Calculated properties

DFT-PBEsol run on NiAl2, (100) thin film, about 8 Å thick ({100} on the underlying tetragonal axes) finished: lattice constant a = 3.181 Å, lattice constant b = 7.974 Å, mean distance to the nearest neighbour = 2.486 Å, height between the outermost atoms = 6.258 Å
r2SCAN+rVV10 run on Ge8S3Se4Te in Pm, tin-on-germanium substitution (Sn_Ge) (site 5 of 8), 1 in 16 finished: lattice constant a = 9.038 Å, lattice constant b = 3.794 Å, lattice constant c = 11.02 Å, mean distance from the doped site to its 3 nearest neighbours = 2.644 Å, change in volume per atom = 0.953 %
DFT-r2SCAN run on HfTiAsP in P-3m1 finished: lattice constant a = 3.640 Å, lattice constant c = 12.21 Å
DFT-r2SCAN run on Pt2AuZn in P4/mmm finished: lattice constant a = 2.849 Å, lattice constant c = 7.519 Å, density = 17.75 g/cm³, mean distance to the nearest neighbour = 2.687 Å, mean distance from Pt to its 13 nearest neighbours = 2.835 Å
DFT-HSE06 run on Ba2MnAs2O8 in P-1, tin-on-arsenic substitution (Sn_As), 1 in 4 finished: lattice constant a = 5.322 Å, lattice constant b = 6.166 Å, lattice constant c = 6.973 Å, mean distance from the doped site to its 4 nearest neighbours = 1.985 Å, change in volume per atom = -1.091 %
DFT-r2SCAN run on SrYAuSe3 in Cmcm, bromine-on-selenium substitution (Br_Se) (6-fold site), 1 in 18 finished: lattice constant a = 4.144 Å, lattice constant b = 13.97 Å, lattice constant c = 10.73 Å, mean distance from the doped site to its 6 nearest neighbours = 3.146 Å, change in volume per atom = 1.325 %
DFT-PBEsol run on Ni2CuAl in R-3m, silicon-on-aluminum substitution (Si_Al), 25% Si finished: lattice constant a = 2.584 Å, lattice constant c = 47.48 Å, mean distance from the doped site to its 12 nearest neighbours = 2.497 Å, change in volume per atom = -0.908 %
DFT-HSE06 run on monoclinic CaGe2O5, cadmium-on-calcium substitution (Cd_Ca), 16.7% Cd finished: lattice constant a = 6.586 Å, lattice constant b = 8.762 Å, lattice constant c = 6.919 Å, mean distance from the doped site to its 7 nearest neighbours = 2.412 Å, change in volume per atom = -0.111 %
DFT-r2SCAN run on La4PdAg3 in Pmm2 finished: lattice constant a = 4.036 Å, lattice constant b = 4.891 Å, lattice constant c = 11.36 Å
DFT-r2SCAN run on wolframite-type InNbO4, lanthanum-on-niobium substitution (La_Nb), 1 in 4 finished: lattice constant a = 5.004 Å, lattice constant b = 5.856 Å, lattice constant c = 5.251 Å, mean distance from the doped site to its 6 nearest neighbours = 2.361 Å, change in volume per atom = 6.007 %
DFT-r2SCAN run on Pb8S3Se3Te2 in Pm, Sn substituting for Pb (site 1 of 8), 1 in 16 finished: lattice constant a = 7.550 Å, lattice constant b = 4.381 Å, lattice constant c = 14.61 Å, mean distance from the doped site to its 6 nearest neighbours = 3.050 Å, change in volume per atom = 0.603 %
DFT-r2SCAN run on LaNi3Si2 in P63/mmc finished: lattice constant a = 3.947 Å, lattice constant c = 13.68 Å, density = 6.676 g/cm³, mean distance to the nearest neighbour = 2.467 Å, shortest distance between two atoms = 2.291 Å
DFT-r2SCAN run on Mo2Ir3Rh3 in P-6m2 finished: lattice constant a = 5.481 Å, lattice constant c = 4.365 Å
DFT-HSE06 run on RbLiCl2 in P4/nmm, Br substituting for Cl (4-fold site), 6.25% Br finished: lattice constant a = 4.814 Å, lattice constant c = 9.281 Å, mean distance from the doped site to its 4 nearest neighbours = 2.632 Å, change in volume per atom = 1.412 %
DFT-r2SCAN run on Cs2AgCuBr6 in I4/mmm, Ba substituting for Cs, 25% Ba finished: lattice constant a = 7.499 Å, lattice constant c = 10.85 Å, mean distance from the doped site to its 12 nearest neighbours = 3.682 Å, change in volume per atom = -5.028 %
DFT-r2SCAN run on Hf18Zr6N11F in Cm finished: lattice constant a = 11.84 Å, lattice constant b = 9.730 Å, lattice constant c = 11.23 Å
DFT-r2SCAN run on Ta3Nb3Pd2 in R32 finished: lattice constant a = 7.313 Å, lattice constant c = 8.960 Å, density = 12.42 g/cm³, mean distance to the nearest neighbour = 2.657 Å, mean distance from Pd to its 12 nearest neighbours = 2.891 Å
DFT-HSE06 run on wurtzite InP, tantalum-on-indium substitution (Ta_In), 1 in 18 finished: lattice constant a = 4.162 Å, lattice constant c = 6.822 Å, mean distance from the doped site to its 4 nearest neighbours = 2.465 Å, change in volume per atom = -0.375 %
DFT-r2SCAN run on MgAg2SiTe4 in I-42m, sodium-on-silver substitution (Na_Ag), 1 in 8 finished: lattice constant a = 6.309 Å, lattice constant c = 12.75 Å, mean distance from the doped site to its 4 nearest neighbours = 2.933 Å, change in volume per atom = 1.410 %
r2SCAN+D3(BJ) run on Sb4AsTe7 in P-3m1, chlorine-on-tellurium substitution (Cl_Te) (site 4 of 4), 14.3% Cl finished: lattice constant a = 4.378 Å, lattice constant c = 22.70 Å, mean distance from the doped site to its 6 nearest neighbours = 3.129 Å, change in volume per atom = 0.124 %
DFT-r2SCAN run on Ti6MnP2 in P-62m finished: lattice constant a = 6.822 Å, lattice constant c = 3.290 Å, density = 5.060 g/cm³, mean distance to the nearest neighbour = 2.513 Å, shortest distance between two atoms = 2.387 Å
DFT-r2SCAN run on AuAlS2 in P2/c finished: lattice constant a = 6.961 Å, lattice constant b = 3.553 Å, lattice constant c = 6.134 Å
DFT-PBEsol run on MnRh5Cu2 in I4/mmm finished: lattice constant a = 3.766 Å, lattice constant c = 14.44 Å, density = 11.30 g/cm³, mean distance to the nearest neighbour = 2.607 Å, shortest distance between two atoms = 2.606 Å
DFT-HSE06 run on Cd2ZnTe3 in C2 finished: lattice constant a = 14.38 Å, lattice constant b = 6.415 Å, lattice constant c = 9.089 Å, density = 5.626 g/cm³, mean distance to the nearest neighbour = 2.728 Å, β of the conventional cell = 108.6 °
DFT-r2SCAN run on Ag2Cu2TiS4 in I-42m, scandium-on-titanium substitution (Sc_Ti), 1 in 4 finished: lattice constant a = 5.555 Å, lattice constant c = 11.70 Å, mean distance from the doped site to its 4 nearest neighbours = 2.392 Å, change in volume per atom = 1.095 %
DFT-r2SCAN run on AgCuS in Cmcm, P substituting for S, 1 in 8 finished: lattice constant a = 3.862 Å, lattice constant b = 6.831 Å, lattice constant c = 8.333 Å, mean distance from the doped site to its 5 nearest neighbours = 2.308 Å, change in volume per atom = -0.079 %
DFT-r2SCAN run on Ti4N2PSb in P-6m2, carbon-on-phosphorus substitution (C_P), 1 in 4 finished: lattice constant a = 3.183 Å, lattice constant c = 11.89 Å, mean distance from the doped site to its 6 nearest neighbours = 2.325 Å, change in volume per atom = -1.967 %
DFT-PBEsol run on CuMn4GaSe8 in I-4m2, Ge substituting for Mn, 1 in 8 finished: lattice constant a = 7.364 Å, lattice constant c = 10.40 Å, mean distance from the doped site to its 6 nearest neighbours = 2.620 Å, change in volume per atom = 1.191 %
DFT-r2SCAN run on In4Al4P3As5 in Cm finished: lattice constant a = 13.60 Å, lattice constant b = 4.101 Å, lattice constant c = 14.26 Å
DFT-PBEsol run on Pt2NiCu9 in P-3m1, iron-on-platinum substitution (Fe_Pt), 1 in 6 finished: lattice constant a = 5.118 Å, lattice constant c = 6.265 Å, mean distance from the doped site to its 12 nearest neighbours = 2.538 Å, change in volume per atom = -0.749 %
DFT-r2SCAN run on Ba3V2O8 in R-3m, Al substituting for V, 1 in 4 finished: lattice constant a = 5.867 Å, lattice constant c = 21.05 Å, mean distance from the doped site to its 4 nearest neighbours = 1.750 Å, change in volume per atom = 0.677 %
DFT-r2SCAN run on InGaAlSb3 in P2, germanium-on-gallium substitution (Ge_Ga), 1 in 4 finished: lattice constant a = 6.322 Å, lattice constant b = 6.320 Å, lattice constant c = 9.945 Å, mean distance from the doped site to its 4 nearest neighbours = 2.739 Å, change in volume per atom = 1.201 %